Simulation summary

Within r2SCAN meta-GGA, Ti4CoPt in P4/mmm is found to have a mass density of 8.112 g cm⁻³, a mean nearest-neighbor separation of 2.668 Å, an a-axis length of 3.062 Å, a c lattice constant of 9.724 Å and an average distance from the Pt site to its 12 nearest neighbors of 2.833 Å. ordered Hf0.5Ti1.5N in P4mm, #99 was studied in r2SCAN meta-GGA, where its mass density equals 7.440 g cm⁻³, its mean nearest-neighbor separation equals 2.092 Å, its a-axis length equals 3.125 Å, its c lattice constant equals 7.999 Å and its mean first-shell distance ⟨R⟩ for the Ti site equals 2.158 Å. NbPt3S4Se4 in P-6m2, #187 was studied in r2SCAN+D3(BJ), where its mass density equals 7.751 g cm⁻³, its mean nearest-neighbor separation equals 2.487 Å, its a-axis length equals 3.470 Å, its c lattice constant equals 23.06 Å and its average distance from the Pt site to its 6 nearest neighbors equals 2.469 Å. K in Im-3m was studied in DFT (PBEsol), where its mass density equals 0.952 g cm⁻³. Experiment gives it a density of 862 kg/m³ (cubic, 298 K). Within DFT (PBEsol), Ir5Pd in Pm (at 4 GPa) is found to have a mass density of 21.05 g cm⁻³, a mean nearest-neighbor separation of 2.680 Å and an average distance from the Pd site to its 12 nearest neighbors of 2.715 Å. Within r2SCAN meta-GGA, Ni2InBi3 in Amm2 is found to have a mass density of 10.28 g cm⁻³, a mean nearest-neighbor separation of 2.779 Å, an a-axis length of 3.276 Å, a lattice constant b of 4.002 Å, a c lattice constant of 21.18 Å and a mean first-shell distance ⟨R⟩ for the Ni site of 2.857 Å. B2 NpSe was studied in DFT (PBEsol), where its mass density equals 12.57 g cm⁻³, its mean nearest-neighbor separation equals 3.004 Å, its a-axis length equals 3.469 Å and its average distance from the Se site to its 8 nearest neighbors equals 3.004 Å. Ba2Mg4InSn3 in P-4m2, #115 was studied in r2SCAN meta-GGA, where its mass density equals 4.801 g cm⁻³, its mean nearest-neighbor separation equals 3.054 Å, its a-axis length equals 4.864 Å, its c lattice constant equals 12.32 Å and its average distance from the In site to its 4 nearest neighbors equals 2.952 Å.